Calculated properties

Calculations on C6H4Cu2N2S2 in Ama2, orthorhombic with r2SCAN yield a r2SCAN band gap without spin-orbit coupling of 1.55 eV.

Calculations on Sr4Th3UN8 in R-3m, rhombohedral with r2SCAN yield a Sr 4d PDOS at EF (states/eV/Sr atom) of 0.44, a Th 6d PDOS at EF (states/eV/Th atom) of 0.37, a Th 5f PDOS at EF (states/eV/Th atom) of 0.072, a U 6d PDOS at EF (states/eV/U atom) of 0.17, a U 5f PDOS at EF (states/eV/U atom) of 1.50 and a N 2p PDOS at EF (states/eV/N atom) of 0.030.